Compound & Case & Method & Remark & Result \\
\hline
O vacancy in amorphous In–Ga–Sn–O with a cation ratio In:Ga:Sn of 4:1:1 & - & HISS & a learned potential made the glass; not checked against measurements & standard deviation among sites of the lowest single-hop migration barrier of the vacancy, charge state +2 0.58 eV \\
regular Al-O bonding site near the all-amorphous interface of Al$_2$O$_3$ on SiO$_2$ & 0.1 Å into the amorphous Al2O3 from interface 2, total charge 0, reaction: Al-O + H2 → Al-H + H-O & HSE06 + transition-state theory with a kT/h prefactor & one path at one site in one model; the bonds that change differ from those named; more than one step, with one saddle converged; not checked against measurements & log₁₀ of the forward reaction rate (s⁻¹) including zero-point energy at 125 °C -10.6; log₁₀ of the forward reaction rate (s⁻¹) including zero-point energy at 400 °C -0.8; log10(k$_{reverse}$ [s⁻¹]) at 125 °C, incl. ZPE -0.3; log10(k$_{reverse}$ [s⁻¹]) at 400 °C, incl. ZPE 5.3 \\